Computed values

Within optB88-vdW, zirconium replacing antimony (ZrSb) (next to 6 Se) in Sb2Se2Te (No. 160) (site fraction 1/14) is found to have a substitution energy of -2.70 eV. The (11-20) face of Ga4CuNi2Y (No. 166) (d_slab = 10.1 Å) was studied in HSE06 hybrid DFT, where its calculated band gap equals 0.00 eV. The (101) face of Ni2PdCo3 (No. 123) (d_slab = 9.8 Å) was studied in HISS, where its density of states within about 0.2 eV of the Fermi level equals 0.223 states/eV per atom, its spin polarisation near the Fermi level equals -4.18 % and its largest spin moment on one atom equals 2.304 μB. The (100) face of Al2Pd8Sb (No. 12) (d_slab = 6.6 Å) was studied in BEEF-vdW, where its density of states within about 0.2 eV of the Fermi level equals 0.487 states/eV per atom. The (100) surface of SnTaO3 (C2) (10.3 Å film) was studied in HSE06 hybrid DFT (remark: doubtful: it includes the strain energy of another functional's geometry), where its surface energy equals 0.64 J/m². Within HSE06 hybrid DFT, the (11-20) surface of TaNbW4 (P-3m1) (9.0 Å film) is found to have a work function of 4.72 eV. Neutral silicon on the germanium site (SiGe) (site 1 of 4) in GeSiC (No. 1) (48-atom supercell) was studied in r2SCAN meta-GGA, where its mean outward shift of the defect site's first shell of neighbours equals -0.037 Å and its largest shift of a host atom equals 0.051 Å. Within r²SCAN+rVV10, zinc replacing aluminum (ZnAl) in AlPtFeHf (No. 216) (site fraction 1/8) is found to have a substitution energy of 1.00 eV. Platinum replacing gold (PtAu) in AgAuZr2 (No. 139) (site fraction 1/8) was studied in HISS, where its density of states within about 0.4 eV of the Fermi level equals 0.865 states/eV per atom. Within HSE06 hybrid DFT, the (11-20) surface of beta-SrCN2 (R-3m) (3.9 Å film) is found to have an electron affinity of 1.55 eV. Within HSE06 hybrid DFT, the (010) face of Cd3S2Te (No. 43) (d_slab = 6.4 Å) is found to have an electron affinity of 3.66 eV. SnTi3C (No. 127) was studied in r²SCAN+SOC, where its density of states within about 0.2 eV of the Fermi level equals 0.888 states/eV per atom.